When strontium aluminum tin oxide (Sr3Al2SnO9) (P-3m1) is calculated with MACE-MPA-0 (machine-learned potential), the volume per atom is 12.2 Å3/atom. When CrMnSb2O8 (Cmmm) is calculated with r2SCAN (remark: not the ground state), the lattice parameter along the a axis is 6.418 Å, the lattice parameter b is 6.756 Å, the c is 6.091 Å, the D_calc is 6.016 g/cm^3, the mean nearest-neighbor separation is 1.972 Å and the minimum atomic pair distance r_min is 1.952 Å.